Calculated properties

Mg<sub>2</sub>CdS<sub>3</sub> (Cc)
functional: rVV10
remark: doubtful: it includes the strain energy of another functional's geometry
ΔH<sub>mix</sub> relative to CdS (F-43m) and MgS (F-43m): -0.418 meV per atom